Computed values

Compound, System, Functional, Remark, "Energy of the transition state less that on the clean surface, both relative to the gas [eV]"
dissociation of adsorbed MoCl2 into adsorbed MoCl and Cl on Cl-precovered Mo(110) (7.1 Cl atoms per nm²), 1.12 nm² cell, rev-vdW-DF2, "this method missed its lab check on clean surfaces' barriers; the saddle has no imaginary mode on a rigid slab; the layer rearranges into a higher form than its reference, and a lower one may exist", 2.04
the reaction Ru(CO)* → Ru* + CO* on Ru(0001) precovered with 9.8 CO per nm², 1.02 nm² cell, optB88-vdW//rev-vdW-DF2, "the same calculation in rev-vdW-DF2 missed its lab check on clean surfaces' barriers; only an estimate, as no saddle converged", 0.87
reaction H2* → 2 H* on Si-terminated CoSi2(111) precovered with 2.0 Co(Cp) per nm², 1.49 nm² cell, optB88-vdW//rev-vdW-DF2, the same calculation in rev-vdW-DF2 missed its lab check on clean surfaces' barriers; the clean surface was searched harder than the layer; the clean surface's cell may differ in width; the clean surface's value is doubtful; it binds differently on the clean surface, 0.40
reaction CO* → C* + O* on Si-terminated C54-TiSi2(111) precovered with 13.2 Si per nm², 1.36 nm² cell, rev-vdW-DF2, this method missed its lab check on clean surfaces' barriers; the surface itself rearranges; the search may have missed a lower arrangement of the layer; the clean surface's value is doubtful, -0.10
the reaction Cu(hfac)2* → Cu(CF3C(O)CC(CF3)O)(hfac)* + H* on Al-terminated θ-CuAl2(001) precovered with 15.9 Al per nm², "1.83 nm² cell, hfac: hexafluoroacetylacetonate", RPBE//rev-vdW-DF2, "only an estimate, as no saddle converged; it binds differently on the clean surface", 1.00
H2* → 2 H* on EtCp-precovered Ir(111) (2.5 EtCp/nm²), 1.61 nm² cell, optB88-vdW//rev-vdW-DF2, the same calculation in rev-vdW-DF2 missed its lab check on clean surfaces' barriers; the saddle is mainly another motion than the bond's breaking; the clean surface's cell may differ in width; the clean surface's value is doubtful, 0.35
reaction SiI* + H* → HI* + Si* on Si-terminated tetragonal MoSi2(112) precovered with 7.3 Si per nm², 1.24 nm² cell, RPBE//rev-vdW-DF2, "the search may have missed a lower arrangement of the layer; only an estimate, as no saddle converged; the clean surface's value is doubtful", 1.72
reaction OH* → H* + O* on Co/Si-terminated CoSi(100) precovered with 15.4 Si per nm², 1.17 nm² cell, RPBE//rev-vdW-DF2, "the barrier may be too high, as the path starts above the reactants' lowest state; the surface itself rearranges", -0.19
C2H2* → 2 CH* on CO-precovered Rh(111) (6.0 CO/nm²), 1.01 nm² cell, rev-vdW-DF2, this method missed its lab check on clean surfaces' barriers; the clean surface's value is doubtful, 0.05
reaction AlH3(N(CH3)3)* → AlH3* + N(CH3)3* on Al/Sc-terminated Al3Sc(111) precovered with 10.3 Sc per nm², 1.16 nm² cell, optB88-vdW//rev-vdW-DF2, the same calculation in rev-vdW-DF2 missed its lab check on clean surfaces' barriers; the clean surface's value is doubtful; further bonds break past the saddle, -1.31
reaction Ni(CH2CHCH2)(Cp)* → Ni(Cp)* + CH2CHCH2* on Al/Ni-terminated NiAl(110) precovered with 12.8 Al per nm², 0.94 nm² cell, RPBE//rev-vdW-DF2, DFT didn't follow the whole path; it binds differently on the clean surface; the clean surface's value is doubtful, -1.37
the reaction NbCp(CO)4* → Nb(cyclo[CCHCHCHCH])(CO)4* + H* on Si-terminated NbSi2(10-12) precovered with 15.6 Nb per nm², 2.05 nm² cell, r2SCAN+rVV10//rev-vdW-DF2, "the same calculation in rev-vdW-DF2 missed its lab check on clean surfaces' barriers; the barrier may be too high, as the path starts above the reactants' lowest state; the clean surface was searched harder than the layer; the clean surface's value is doubtful", -6.82
the reaction SiH3N(CH3)2* → SiH2N(CH3)2* + H* on Ni/Si-terminated NiSi(111) precovered with 1.7 CH2CHCH2 per nm², 1.16 nm² cell, RPBE//rev-vdW-DF2, it binds differently on the clean surface; the clean surface's value is doubtful, 0.38